{"formula": "RuIr5", "sg": "P4/mmm", "case": "(110) surface, 3.8 Å film", "xc": "HSE06", "remark": "doubtful: it includes the strain energy of another functional's geometry", "surface energy [J m⁻²]": 3.4}
{"formula": "ZrAu2Al", "sg": "Fm-3m, no. 225", "case": "titanium substitutional on zirconium, 1 in 8", "xc": "PBEsol", "electronic density of states near the Fermi level (within about 0.4 eV) [states/eV per atom]": 0.407}
{"formula": "(100) Ni5Ge surface", "sg": "C2/m, no. 12", "case": "11.0 Å film", "xc": "r2SCAN+rVV10", "E_vac − EF [eV]": 4.4}
{"formula": "Na2AgTlF6", "sg": "R3", "case": "neutral Tl vacancy, 40-atom cell", "xc": "PBEsol", "calculated HOMO-LUMO energy gap ΔEHL [eV]": 0.052}
{"formula": "Bi2Sb2S3Te3", "sg": "Pm, no. 6", "case": "nanosheet, 1 layer", "xc": "r2SCAN+D3(BJ)+SOC", "directionally averaged hole effective mass (harmonic mean) [m₀]": 0.425}
{"formula": "In2Al5As6Sb", "sg": "R3m", "case": "Si substituting for As (site 3 of 6), 16.7% Si", "xc": "r2SCAN+D3(BJ)", "calculated HOMO-LUMO energy gap ΔEHL [eV]": 0.000}
{"formula": "Ca2Pt2Ge", "sg": "Fdd2, no. 43", "case": "neutral platinum vacancy, 30-atom cell", "xc": "r²SCAN", "average outward displacement of the defect's nearest neighbors [angstrom]": 0.004, "maximum change in position of a host atom [angstrom]": 0.110}
{"formula": "Co3Si", "sg": "Cmcm", "case": "(001) surface, 10.9 Å film", "xc": "r²SCAN", "mean distance to the closest neighbouring atom [angstrom]": 2.347, "extent of the slab's atomic coordinates along the surface normal [angstrom]": 9.374, "shortest interatomic contact [angstrom]": 2.303}